First-principles data

tetragonal barium zinc silver germanide (BaZnAgGe2) (I-4m2) | HSE06 | calculated Eg 0.00 eV
tetragonal zinc lanthanum ruthenium germanide (ZnLaRu2Ge2) (P4mm) | PBEsol | calculated Eg 0.00 eV
rhombohedral ordered Cd0.5Hg0.5S0.5Te0.5 (R3m), -3.6% isotropic strain within the (10-10) plane | PBEsol | calculated Eg 0.00 eV
hexagonal silver gold aluminum oxide (AgAuAl2O4) (P-6m2), P = 10 GPa | HSE06 | calculated Eg 1.52 eV
trigonal Sn2SiGe3 (P3m1) | optB86b-vdW | calculated Eg 0.00 eV
hexagonal lanthanum tantalum silicide (LaTaSi3) (P6_3/mmc) | v2-sregTM | calculated Eg 0.00 eV
orthorhombic calcium tin oxide (Cmcm), [100] axis strained uniaxially by -1% | BLYP | calculated Eg 2.80 eV [experiment: unstrained CaSnO3 (perovskite, Pnma): optical gap = 4.44 eV]
CoNiFe (Imm2) | HSE06 | calculated Eg 0.00 eV
trigonal mercury gallium bromide (HgGaBr) (P3m1), in the unit cell of HgGaCl | rev-vdW-DF2 (remark: doubtful: the gap is so narrow that the bands may be crossed or inverted) | calculated Eg 0.09 eV
monoclinic yttrium aluminum hafnium nitride (YAl3Hf2N4) (Cm) | HSEsol | calculated Eg 0.00 eV
KInO2 (P63/mmc) | PBE0 | calculated Eg 4.44 eV
tetragonal B2AsN (P-4m2) | HISS | calculated Eg 1.22 eV